DFT results

Ag(Si) alloy at 550 K by r²SCAN → intergranular segregation free energy -0.517 eV, ΔE_seg (deepest site) -0.651 eV, solute-induced volume change ΔV per solute atom -2.761 Å³
Co(Mg) alloy at 400 K by r²SCAN → intergranular segregation free energy -0.624 eV, ΔE_seg (deepest site) -1.024 eV, solute-induced volume change ΔV per solute atom 4.742 Å³
Ag(Ni) alloy at 800 K by r²SCAN → intergranular segregation free energy -0.244 eV, ΔE_seg (deepest site) -0.306 eV, solute-induced volume change ΔV per solute atom -7.258 Å³
Mo(Tl) alloy at 400 K by r²SCAN → intergranular segregation free energy -1.397 eV, ΔE_seg (deepest site) -1.609 eV, solute-induced volume change ΔV per solute atom 5.372 Å³
N in Ni at 650 K by r²SCAN → intergranular segregation free energy -0.719 eV, ΔE_seg (deepest site) -1.012 eV, solute-induced volume change ΔV per solute atom 7.550 Å³
Cu(Au) alloy at 450 K by r²SCAN → intergranular segregation free energy -0.335 eV, ΔE_seg (deepest site) -0.631 eV, solute-induced volume change ΔV per solute atom 7.035 Å³
Co(Rh) alloy at 700 K by r²SCAN → intergranular segregation free energy -0.364 eV, ΔE_seg (deepest site) -0.681 eV, solute-induced volume change ΔV per solute atom 4.297 Å³
Pt(Co) alloy at 850 K by r²SCAN → intergranular segregation free energy 0.146 eV, ΔE_seg (deepest site) -0.084 eV, solute-induced volume change ΔV per solute atom -2.874 Å³
Mg in Ir at 850 K by r²SCAN → intergranular segregation free energy -0.328 eV, ΔE_seg (deepest site) -0.592 eV, solute-induced volume change ΔV per solute atom 0.652 Å³
Cd in Cu at 700 K by r²SCAN → intergranular segregation free energy -0.491 eV, ΔE_seg (deepest site) -0.812 eV, solute-induced volume change ΔV per solute atom 8.484 Å³
Co(I) alloy at 750 K by r²SCAN → intergranular segregation free energy -1.430 eV, ΔE_seg (deepest site) -1.499 eV, solute-induced volume change ΔV per solute atom 10.242 Å³
Au(Sc) alloy at 750 K by r²SCAN → intergranular segregation free energy -0.184 eV, ΔE_seg (deepest site) -0.176 eV, solute-induced volume change ΔV per solute atom 1.722 Å³
Ni(Fe) alloy at 600 K by r²SCAN → intergranular segregation free energy -0.107 eV, ΔE_seg (deepest site) -0.100 eV, solute-induced volume change ΔV per solute atom 1.210 Å³
Ti(Ir) alloy at 550 K by r²SCAN → intergranular segregation free energy -0.538 eV, ΔE_seg (deepest site) -0.675 eV, solute-induced volume change ΔV per solute atom -5.098 Å³
Ni(Cu) alloy at 600 K by r²SCAN → intergranular segregation free energy -0.135 eV, ΔE_seg (deepest site) -0.176 eV, solute-induced volume change ΔV per solute atom 0.826 Å³
Ta-doped hcp-Co at 800 K by r²SCAN → intergranular segregation free energy -0.274 eV, ΔE_seg (deepest site) -0.397 eV, solute-induced volume change ΔV per solute atom 6.923 Å³